We ran GGA-PBEsol on TiCu2Ga (space group P4/mmm) and found that its lowest optical phonon at the zone centre (negative if imaginary) is 126.4 cm⁻¹, its resistivity from phonons at 300 K (in the basal plane) is 33.68 μΩ cm, its resistivity from phonons at 300 K (along c) is 16.55 μΩ cm, its electron-phonon coupling constant λ is 0.501 and its electrons' mean free path at 300 K is 3.212 nm.